Computed values

## the second intermediate in the aqueous cleavage of the Ge-O bond of Ge(OH)3-OGe(OH)3 (a cluster model of GeO2) by HF2⁻ with NH4⁺, 3 further explicit waters, etchant at 1 mol/L, its parts already together, associative path; at this point: adduct
B3LYP-D4/C-PCM results
Ge-O distance (bond to the leaving group): 2.013 Å
Ge-F distance (new bond): 1.832 Å
angle between the new bond and the bond to the leaving group: 179 degrees

## atomic S adsorbed on Ru(0001), with a quarter layer of O in hcp hollows (2×2), coverage 0.99 per nm²
r2SCAN+rVV10 results
deformation energy of the surface: 0.14 eV
interaction energy of the deformed adsorbate and surface: -5.57 eV
nonlocal dispersion term of the adsorption energy: -0.22 eV
zero-point energy change on adsorption: 0.05 eV
highest harmonic wavenumber of the adsorbate: 403 cm-1

## amorphous ternary oxide containing indium and zinc in a mole ratio of 1 to 3, In atom (bonded to 5 O; 3.04 Å from the defect) at interstitial H (charge -1; as H on metal; nearest metals Zn at 1.7 Å, Zn at 1.7 Å, In at 2.6 Å, Zn at 2.8 Å and Zn at 3.0 Å)
HSE06 on r2SCAN geometries results
remark: such values missed their lab check, which had only other elements; a learned potential made the glass; usually not the lowest form at this charge; includes a lasting rearrangement of the glass
quadrupole coupling C_Q of ¹¹⁵In: -332 MHz

## formation of the PF3⁻ fragment ion from gas-phase IrH(PF3)⁻ by neutral loss of IrH
ωB97M-V//ωB97X-D3(BJ) results
remark: not checked against measurements; unsure, as CCSD(T) disagrees; includes a large, rough spin-orbit shift
dissociation energy at 0 K: 4.72 eV